Task: estimate the hybrid DFT (HSE06) result for the (10-10) surface of Mg6In2Ga [P-62m] (6.9 Å film).
Answer: WF 3.9 eV

Q: What does DFT (r2SCAN) give for the (110) surface of V-Ni-Zn compound VNi₂Zn [No. 123] (slab thickness = 3.6 Å)?
A: The WF is 4.5 eV.

Task: estimate the DFT (r2SCAN) result for the (11-20) surface of Mg-Y-Pd-Al compound Mg₂YPd₄Al [No. 166] (slab thickness = 4.5 Å).
Answer: WF 3.6 eV

Q: What does DFT (PBEsol) give for the (010) surface of Pt₃In₂Sb (platinum indium antimonide) [No. 63] (slab thickness = 7.1 Å)?
A: The WF is 4.3 eV.

Task: estimate the DFT (PBEsol) result for a (110)-oriented film of Ca-Mg-Y-Zn compound CaMgYZn (~10 Å thick, outermost Ca replaced by Li).
Answer: WF 3.3 eV

Task: estimate the v2-sregTM result for the (001) surface of Nb-Al compound Nb₂Al₃ [No. 12] (slab thickness = 14.3 Å).
Answer: WF 3.5 eV

Q: What does DFT (PBEsol) give for the (100) surface of Hf₂TaNbO₈ (hafnium tantalum niobium oxide) [No. 35] (slab thickness = 10.2 Å) (remark: doubtful: a label or description may not fit the structure that was computed)?
A: The WF is 4.0 eV.

Q: What does DFT (r2SCAN) give for the (11-20) surface of TaCoNiSi3 [R3m] (7.7 Å film)?
A: The WF is 4.6 eV.

Q: What does DFT (r2SCAN) give for the rock-salt CeN (110) surface (slab thickness = 3.5 Å)?
A: The WF is 2.5 eV.

Task: estimate the hybrid DFT (HSE06) result for the (0001) surface of Ta2Co3Au2 [R-3m] (19.9 Å film) (remark: doubtful: the cells may be in different spin or electronic states, so their differences needn't come from the stated change).
Answer: WF 5.1 eV

Task: estimate the DFT (r2SCAN) result for the (001) surface of Ti2TaGe6 [C222] (6.7 Å film).
Answer: WF 4.3 eV

Q: What does DFT (PBEsol) give for the (100) surface of Ta-Pt compound Ta₅Pt [No. 12] (slab thickness = 9.6 Å) (remark: doubtful: the cells may differ in a second way, such as a distortion that only some of them made, so their differences needn't come from the stated change)?
A: The WF is 4.2 eV.